Calculated properties

Task: estimate the DFT (r2SCAN) result for La8PdGe5 (I-4).
Answer: bulk modulus 51 GPa

Q: What does r²SCAN+D4 give for NdGeC₆ (P6/mmm)?
A: The bulk modulus is 133 GPa.

Task: estimate the r²SCAN+D4 result for Sc2Al2Te5 (P63/mmc).
Answer: bulk modulus 32 GPa

Q: What does r²SCAN+rVV10 give for InNaI₃ (R3̄)?
A: The bulk modulus is 12 GPa.

Q: What does r²SCAN+U give for Ni7Al2O10 (P-1)?
A: The bulk modulus is 194 GPa.

Task: estimate the r²SCAN+U result for NiCaP₂O₇ (P1̄).
Answer: bulk modulus 87 GPa

Q: What does r²SCAN+rVV10 give for BaSrSi4 (Pnma)?
A: The bulk modulus is 40 GPa.

Q: What does DFT (LDA) give for ZnZr₅Ge₃ (P6₃/mcm)?
A: The bulk modulus is 141 GPa.

Task: estimate the DFT (r2SCAN) result for AlSc₂N (P6₃/mmc).
Answer: bulk modulus 113 GPa

Task: estimate the DFT (r2SCAN) result for Cd2OS (I-42d).
Answer: bulk modulus 81 GPa

Q: What does DFT (r2SCAN) give for D022 Al₃V?
A: The bulk modulus is 132 GPa.

Q: What does DFT (r2SCAN) give for CrAsO₄ (Cmcm)?
A: The bulk modulus is 116 GPa.

Q: What does DFT (r2SCAN) give for CsSc3HfGeN3 (Cmcm)?
A: The bulk modulus is 39 GPa.

Q: What does r²SCAN+rVV10 give for HfPb₂O₆ (Pbcn)?
A: The bulk modulus is 147 GPa.

Task: estimate the DFT (r2SCAN) result for Ti₃B₂N₂ (R3̄m).
Answer: bulk modulus 278 GPa

Q: What does DFT (r2SCAN) give for Ta₄₀ScSb₈Se₈ (P4/mmm)?
A: The bulk modulus is 77 GPa.